Computed values

formula; method; remark; result
6H-SiC(0001)–Lu5Si3 interface; r²SCAN with HSE06 band edges; this method failed its lab check; "barrier height Φ_Bn 1.17 eV; barrier height Φ_Bp 1.74 eV"
AlGaN2(0001)–Ag interface; r²SCAN with HSE06 band edges; this method failed its lab check; "barrier height Φ_Bn 1.61 eV; barrier height Φ_Bp 2.57 eV"
W5Si3(110) (I4/mcm) on top of Si(111) (Fd-3m); r²SCAN+rVV10; -; shortest interatomic distance across the interface 2.31 angstrom
I4/mcm TiSb2(110) on Fm-3m PaAs(100); r²SCAN+rVV10; -; "work of interfacial separation 1.41 J m-2; shortest interatomic distance across the interface 2.82 angstrom; work function difference (TiSb2 minus PaAs) 1.34 eV"
LaOF(100) (P4/nmm) on top of single-layer MoSe2; r²SCAN+rVV10; "an idealized interface; this method failed its lab check"; "relaxed-ion interfacial 1/C 6.3 m²/F; interface contribution to EOT (relaxed ions) 2.2 angstrom"
a-ZrO2 with a crystalline ZrC metal gate, interfacial oxygen 4.5 nm⁻²; DFT-r2SCAN; a learned potential made the glass; work function of the separated electrode 4.746 eV
Hf3Si2(100) (P4/mbm) on top of CuAlS2(101) (I-42d); r²SCAN+rVV10; -; "shortest interatomic distance across the interface 2.31 angstrom; interfacial dipole -0.98 eV"
single-layer MoSe2 on a WSi2(110) electrode; r²SCAN+rVV10 with HSE06 band edges; this method failed a lab check: a barrier's change between two contacts, against spectra; "barrier height Φ_Bn 0.617 eV; barrier height Φ_Bp 1.188 eV"
a-Al2O3 with a largely disordered Hf3Ba metal gate; DFT-r2SCAN; "a learned potential made the glass; this method failed its lab check"; metal gate effective work function 2.913 eV
Au(001) bonded to C54-structured TiSi2(001); r²SCAN+rVV10; -; "work of separation (WoS) 2.76 J m-2; adhesion work (no more than twice the surface energy of the metal) 2.76 J m-2; equilibrium contact angle 11 deg; film–substrate separation 2.19 angstrom"
P6/mmm SrAg5(0001) on P63mc MoN(11-20); r²SCAN+rVV10; -; "work of interfacial separation 2.52 J m-2; shortest interatomic distance across the interface 2.52 angstrom; work function difference (SrAg5 minus MoN) -0.39 eV"
a-B0.5Ti0.5O1.07N0.46/SiGe3 interface; dielectric-dependent PBE0; "a learned potential made the glass; this method failed its lab check"; computed band gap of the dielectric 4.067 eV
FePd(001) (P4/mmm) on top of ZnO(11-20) (P63mc); r²SCAN+rVV10; -; "shortest interatomic distance across the interface 1.95 angstrom; interfacial dipole -0.22 eV"
ZrPtGe(001) (Pnma) on top of SrZrO3(100) (Pm-3m); r²SCAN+rVV10; -; "shortest interatomic distance across the interface 2.01 angstrom; interfacial dipole 1.47 eV"
InGaO3(10-10) (P63/mmc)/KHoS2(0001) (R-3m) interface; r²SCAN+rVV10 with HSE06 band edges; 4f levels left out; "band offset VBM(InGaO3) − VBM(KHoS2) -2.73 eV; band offset CBM(InGaO3) − CBM(KHoS2) -2.61 eV"
CdTe(001)–YRh2 interface; r²SCAN with HSE06 band edges; this method failed its lab check; "barrier height Φ_Bn -0.01 eV; barrier height Φ_Bp 1.26 eV"
junction between Ge1−xSnx (x = 0.03125) and Si1−xGex (x = 0.375) grown on Ge(001); HSE06 with spin–orbit coupling; -; "band offset CBM(Si0.625Ge0.375) − CBM(Ge0.96875Sn0.03125) -0.426 eV; band offset VBM(Ge0.96875Sn0.03125) − VBM(Si0.625Ge0.375) 0.414 eV; computed energy gap of Ge0.96875Sn0.03125 0.614 eV; computed energy gap of Si0.625Ge0.375 0.602 eV"
Ru2Si(001) (Pnma) on top of Th2N2Te(102) (I4/mmm); r²SCAN+rVV10; this method failed a lab check: work of separation; work of interfacial separation 1.68 J m-2
TiN(001) bonded to Ca-terminated CaTiO3(010); r²SCAN+rVV10; this method failed a lab check: a work of adhesion's change between two substrates; "work of separation (WoS) 1.06 J m-2; adhesion work (no more than twice the surface energy of the metal) 1.06 J m-2; equilibrium contact angle 114 deg"
Im-3m Ta(100) on Cmcm ZrSi2(010); r²SCAN+rVV10; -; "work of interfacial separation 4.56 J m-2; shortest interatomic distance across the interface 2.47 angstrom; work function difference (Ta minus ZrSi2) -1.49 eV"
Fm-3m NbC(100) on I41/amd YSi2(001); r²SCAN+rVV10; -; "work of interfacial separation 1.51 J m-2; shortest interatomic distance across the interface 1.85 angstrom; work function difference (NbC minus YSi2) -0.90 eV"
HfZrO4(102) (P21) [ferroelectric hafnia (210)] on top of MgMoN2(0001) (P63/mmc); r²SCAN+rVV10; -; "work of interfacial separation 3.15 J m-2; shortest interatomic distance across the interface 1.92 angstrom; interfacial dipole 0.31 eV"
Rh(110) (Fm-3m)/InSb(110) (F-43m); r²SCAN+rVV10 with HSE06 band edges; this method failed a lab check: a barrier's change between two metals on one substrate; "barrier height Φ_Bn -0.14 eV; barrier height Φ_Bp 0.23 eV"
YSi2(11-20) (P6/mmm) on top of RaF2(111) (Fm-3m); r²SCAN+rVV10; this method failed a lab check: work of separation; work of interfacial separation 0.61 J m-2